With r2SCAN+rVV10 with independent particles and HSE06's gap, where absorption reaches 1 per μm, we obtain for ottemannite Sn₂S₃ (gap: HSE06, wavelength: 589, thickness: 500) (remark: by direct transitions alone, 0.15 eV above the indirect gap) an E(α = 1 μm⁻¹) of 1.39 eV.